First-principles data

With r2SCAN+rVV10, we obtain for the etch step (*O)3Si(OSi(CH3)3) + HF(g) + H2O(g) → (*O)2SiF(OSi(CH3)3) + *OH + H2O(g) (HF breaking the Si-O back bond, with H2O as the proton's relay) on TMS-functionalized amorphous SiO₂ with 2.1 O-TMS groups/nm² and 2.1 OH groups/nm² (at the silicon atom originally bound to oxygen at 1.59, 1.61, 1.65 and 1.65 Å, with the 1.61 Å bond being cleaved, 1.45 nm² slab model) (remark: this method missed its lab check on barriers; a better way to the gas may need less; one patch of a glass that a learned potential made; one site of one small amorphous model; the saddle covers only part of the step) an overall activation barrier including desorption (largest uphill energy difference from any state to a later one) of 0.95 eV.